Computed values

Calculations on the MoRe (10-10) surface (R-3m) (4.0 Å thick layer) with GGA-PBE yield a surface energy σ of 2.85 J/m^2.
Calculations on the FeCo2Pt (110) surface (Pmmm) (4.2 Å thick layer) with GGA-PBEsol yield a surface energy σ of 2.13 J/m^2.
Calculations on the TiW (010) surface (Cmmm) (4.5 Å thick layer) with r²SCAN yield a surface energy σ of 2.67 J/m^2.
Calculations on the (001) surface of CuNi3Sn2 (Immm) (6.4 Å film) with MACE-MPA-0 (machine-learned potential) yield a surface energy σ of 0.83 J/m^2.
With GGA-PBEsol, we obtain for the CuPt-ordered In2AsSb (11-20) surface (8.9 Å thick layer) a surface energy σ of 0.44 J/m^2.
With PET-OMat-S (machine-learned potential), we obtain for the GaAlNAs (11-20) surface (P3m1) (3.5 Å thick layer) a surface energy σ of 0.04 J/m^2.
With GGA-PBE, we obtain for the TiGeSi (001) surface (C2/c) (10.9 Å thick layer) a surface energy σ of 1.67 J/m^2.
Calculations on the (11-20) surface of CuPt-ordered InAlP2 (R3m) (4.0 Å film) with GGA-PBE yield a surface energy σ of 0.54 J/m^2.
With r²SCAN+D3(BJ), we obtain for the (100) surface of ReGe2 (C2/m) (8.0 Å film) (remark: doubtful: it includes the strain energy of another functional's geometry) a surface energy σ of 2.01 J/m^2.
Calculations on the (11-20) surface of Ca2N (R-3m) (9.0 Å film) with GGA-PBE yield a surface energy σ of 0.82 J/m^2.
With PET-OMAD-S (machine-learned potential), we obtain for the (11-20) surface of S (Pm-3m) (8.9 Å film) a surface energy σ of 0.24 J/m^2.
As measured, HfC (phase not stated) has a mean surface energy of 2.13 J/m² (1723 K, multiphase equilibrium). With WC, we obtain for the rock salt hafnium carbide (001) surface (9.2 Å thick layer) (remark: doubtful: it includes the strain energy of another functional's geometry) a surface energy σ of 2.05 J/m^2.
With GGA-PBE, we obtain for the Ta2VCN2 (010) surface (Amm2) (4.5 Å thick layer) a surface energy σ of 3.16 J/m^2.
With r²SCAN, we obtain for the NaTaN2 (11-20) surface (R-3m) (7.8 Å thick layer) a surface energy σ of 1.93 J/m^2.
With r²SCAN, we obtain for the IrAl3 (111) surface (Pm-3m) (11.1 Å thick layer) (remark: doubtful: it includes the strain energy of another functional's geometry) a surface energy σ of 1.02 J/m^2.
Calculations on the diindium pentatelluride (100) surface (I4/m) (8.0 Å thick layer) with PET-OMat-S (machine-learned potential) yield a surface energy σ of 0.13 J/m^2.
With GGA-PBE, we obtain for the ZrRuN2 (11-20) surface (R-3m) (10.0 Å thick layer) a surface energy σ of 2.67 J/m^2.
With GGA-PBE, we obtain for the (100) surface of Ta5Nb (P2/m) (11.3 Å film) (remark: doubtful: it includes the strain energy of another functional's geometry) a surface energy σ of 2.89 J/m^2.
With r²SCAN, we obtain for the (11-20) surface of Ni2PAs (P-6m2) (7.0 Å film) (remark: doubtful: it includes the strain energy of another functional's geometry) a surface energy σ of 1.10 J/m^2.
With PBE+D3(BJ), we obtain for the SnGe2O6 (001) surface (C2/c) (8.0 Å thick layer) (remark: doubtful: it includes the strain energy of another functional's geometry) a surface energy σ of 1.52 J/m^2.
Calculations on the 3C-aluminum nitride (110) surface (10.9 Å thick layer) with MACE-MPA-0+D3(BJ) (machine-learned potential) yield a surface energy σ of 2.65 J/m^2.
With r²SCAN, we obtain for the rock salt zirconium nitride (001) surface (20.5 Å thick layer) a surface energy σ of 1.57 J/m^2.
Calculations on the (0001) surface of beta-MoSi2 (P6222) (4.4 Å film) with AM05 (remark: doubtful: it includes the strain energy of another functional's geometry) yield a surface energy σ of 2.35 J/m^2.
Calculations on the CoPtGeSi (001) surface (P21) (11.0 Å thick layer) with MACE-MPA-0 (machine-learned potential) yield a surface energy σ of 0.97 J/m^2.
Calculations on the CoCu3 (11-20) surface (R-3m) (5.0 Å thick layer) with GGA-PBEsol yield a surface energy σ of 2.14 J/m^2.
Calculations on the InGaAsBi (11-20) surface (R3m) (11.0 Å thick layer) with PET-OMat-S (machine-learned potential) yield a surface energy σ of 0.35 J/m^2.
With GGA-PBE, we obtain for the NbReSi (10-10) surface (P-62m) (6.0 Å thick layer) a surface energy σ of 2.70 J/m^2.
With PET-OMAD-S (machine-learned potential), we obtain for the zinc blende boron nitride (110) surface (15.3 Å thick layer) a surface energy σ of 3.03 J/m^2.
Calculations on the (11-20) surface of In3As2Sb (P3m1) (6.6 Å film) with PET-OMat-S (machine-learned potential) yield a surface energy σ of 0.41 J/m^2.
With PET-OMat-S (machine-learned potential), we obtain for the NbTi (100) surface (Cmmm) (8.1 Å thick layer) a surface energy σ of 1.74 J/m^2.
Calculations on the Si3C (11-20) surface (R3m) (13.2 Å thick layer) with PET-OMAD-S (machine-learned potential) yield a surface energy σ of 0.83 J/m^2.
Calculations on the orthorhombic magnesium silicon nitride (100) surface (7.9 Å thick layer) with PBEsol+D3 (remark: doubtful: it includes the strain energy of another functional's geometry) yield a surface energy σ of 2.43 J/m^2.